CsLi2(SH)3 (P21/m, No. 11) was studied in r2SCAN, where its field gradient Vzz (Cs) equals 3.77 ×10²¹ V/m², its field gradient's asymmetry (Cs) equals 0.74, its quadrupole coupling size (Cs) equals 0.312 MHz, its highest NQR line (Cs) equals 0.063 MHz, its field gradient Vzz (Li) equals 0.056 ×10²¹ V/m² and its field gradient's asymmetry (Li) equals 0.98.